Calculated properties

At the DFT (PBEsol) level, Au at infinite dilution in ordered TiGe₀.₂₅Si₀.₇₅ (P2₁/m) shows a heat of solution of Au on Si's site of 1.03 eV, a heat of solution of Au on Si's site at saturation of 1.13 eV and a change of volume by one atom of Au on Si's site of 8.0 Å³.